Calculated properties

Compound & Symmetry & System & Method & Remark & Result \\
\hline
isolated neutral Hf–Hg atom pair & - & lowest-energy electronic solution found & scalar-relativistic r2SCAN & - & highest occupied orbital energy (2.8 Å apart) -4.01 eV \\
beta-Ga2O3 & C2/m & Pt on Ga's site, charge 0, spin 1/2, on the Ga site with 6 O at a mean 2.00 Å, about C1 symmetry & DFT-HSE06 & - & net spin on all the Ga atoms 0.01 electrons; net spin on all the O atoms 0.36 electrons; net spin on all the Pt atoms 0.63 electrons \\
insertion reaction SiH$_2$Cl$_2$ + SiHCl → SiH$_2$ClSiHCl$_2$ in the gas phase & - & - & transition-state theory with Eckart tunneling on PBE0-D3(BJ)//ωB97X-D3(BJ) & the same calculation in ωB97M-V missed its lab check on rates; overstated, as the saddle lies below the reactants; may be far slower at low pressure & log10 of the rate constant in cm³ molecule⁻¹ s⁻¹ (100 °C, high-pressure limit) -11.4; log10 of the rate constant in cm³ molecule⁻¹ s⁻¹ (200 °C, high-pressure limit) -12.0; log10 of the rate constant in cm³ molecule⁻¹ s⁻¹ (300 °C, high-pressure limit) -12.4; log10 of the rate constant in cm³ molecule⁻¹ s⁻¹ (400 °C, high-pressure limit) -12.6 \\
cubic zinc-blende AlN with 8.33% of the cations substituted by Be and 8.33% by Sn & - & σ = 0, single SQS configuration, Al$_{40}$Be$_4$Sn$_4$N$_{48}$ & DFT-PBEsol & not checked against measurements & lattice constant a 4.392 Å \\
Cu & Fm-3m & ordered alloy with Sb on 1 of 16 Cu sites, neutral Cu15Sb cell of symmetry Im-3m, in tension along [110], other stresses relaxed & DFT-r2SCAN & - & strain energy (at 8.8% tensile strain) 18.9 meV/atom; strain energy (at 10% tensile strain) 22.0 meV/atom \\
hexagonal La2O3 & P-3m1 & Si on La's site next to Sr on La's site, charge -2, atom: O with 1 Si at 1.71 Å, 2 La at 2.50 to 2.57 Å and 1 Sr at 2.75 Å, 1.7 Å from the defect & PBEsol ΔSCF on r2SCAN geometries & such values missed their lab check & core-level O 1s binding-energy shift (relative to the same site in the perfect crystal) 0.40 eV; core-level O 1s binding-energy shift (relative to the mean over O's sites in the perfect crystal) 0.53 eV \\
RuTi & Pm-3m & Ca migration by the vacancy mechanism, on Ti's site, paired with a vacancy of Ti & DFT-r2SCAN & - & Bader charge of Ca (at the transition state) 1.15 e; magnetic moment of Ca (at the transition state) 0 μB; relaxation volume (at the transition state) 6.9 Å³; shortest Ca-Ru distance (at the transition state) 2.72 Å; shortest Ca-Ti distance (at the transition state) 3.08 Å \\
amorphous In-Ga-O with In:Ga = 2:1 & - & In atom (bonded to 5 O at 2.08 to 2.16 Å), no defects, quench #7 & DFT-r2SCAN & such values missed their lab check, which had only other elements; a learned potential made the glass & quadrupole coupling C_Q of ¹¹⁵In 120 MHz; field-gradient asymmetry η 0.40 \\
Pca2_1 Hf$_{0.5}$Zr$_{0.5}$O$_2$ (010) slab in vacuum (6 cation layers) & - & c-axis polarization, alternating hafnium and zirconium planes, H$_2$O uptake of 2 per 27 Å² per side & one-shot HSE06 on r2SCAN+rVV10 orbitals and geometries & not checked against measurements & energy relative to the bulk monoclinic (P21/c) phase and free H2O at 0 K 49.6 meV per cation \\
CH$_3$CH$_2$I adsorbed on C$_6$H$_6$-precovered Mo(110) with 1.7 C$_6$H$_6$ per nm² & - & 1.75 nm² surface supercell & rev-vdW-DF2 & this method missed its lab check on clean surfaces; the clean surface's cell may differ in width & change in adsorption energy from the clean surface (positive if weaker) 0.11 eV \\
HfO$_2$(001) (monoclinic), hydroxylated, 7.6 bridging OH·nm⁻² & - & ordered monolayer of the aminosilane C12H29NSi (O-H* + R-SiMe2(NMe2) → O-SiMe2R* + HNMe2, R = octyl), 2.53 molecules/nm², 2 per cell & optB88-vdW on rev-vdW-DF2 geometries & not checked against measurements & reaction energy per molecule (from the uncoated surface and the gas, negative if favourable) -1.64 eV \\
outward diffusion of F at the Si-terminated PtSi(011) surface & - & axes b < a < c, 1.3 F atoms/nm², from its most stable site 2.37 to 4.73 Å deep to that up to 2.37 Å deep & rev-vdW-DF2 + harmonic transition-state theory & not checked against measurements & log10 of the rate constant in s⁻¹ (200 °C) 1.1; log10 of the rate constant in s⁻¹ (300 °C) 3.2; log10 of the rate constant in s⁻¹ (400 °C) 4.6 \\
zircon-type HfSiO$_4$ & - & ($\mathrm{Ti_{Hf}}$ + $\mathrm{V_{O}}$) complex, charge -2, spin 1, about Cs symmetry, nucleus: Hf with 7 O at 2.07 to 2.27 Å, 3.28 Å from the atom with the most spin & r2SCAN on HSE06 geometries & hardly checked against measurements for such a metal; the isotropic part lacks core polarization & isotropic ¹⁷⁷Hf hyperfine coupling a 8.84 MHz; axial ¹⁷⁷Hf hyperfine coupling b (A∥ = a + 2b) 1.56 MHz \\
polar orthorhombic HfO$_2$ (space group 29) with cation-site Sc at 6.25% and compensating O vacancies on 1.56% of the O sublattice & - & (001) film, +2% biaxial strain, Hf$_{30}$Sc$_2$O$_{63}$ SQS cell, homogeneous polarization switching with polar and spacer layers interchanged & DFT-r2SCAN & not checked against measurements & switching barrier 12.5 meV per formula unit; energy of the reversed state relative to the start, with the dopants left in place 5.4 meV per formula unit; spontaneous polarization (half the charge switched along c) 40.4 μC/cm² \\
reaction Ru(C2H5)Cp(CO)2* → Ru(C2H4)Cp(CO)2* + H* on Ru(10-15) precovered with 8.9 O per nm² & - & 1.69 nm² surface supercell & r2SCAN+rVV10//rev-vdW-DF2 & the same calculation in rev-vdW-DF2 missed its lab check on clean surfaces' barriers; the layer has a lower arrangement that the search missed; the layer rearranges into a higher form than its reference, and a lower one may exist; the search may have missed a lower arrangement of the layer; it binds differently on the clean surface; further bonds break past the saddle & energy of the transition state less that on the clean surface, both relative to the gas 2.10 eV \\
the first transition state in the aqueous cleavage of the Si-N bond of SiF3-N(SiH3)2 (a cluster model of silicon nitride) by acid hydrolysis with H3O⁺ & - & no further explicit waters, etchant at 1 mol/L, associative path; at this point: Si-O forms & B3LYP-D4/C-PCM & - & Si-N distance (bond to the leaving group) 1.770 Å; magnitude of the imaginary frequency 84 cm-1; Si-O distance (forming bond) 2.799 Å; angle between the forming bond and the bond to the leaving group 68 degrees \\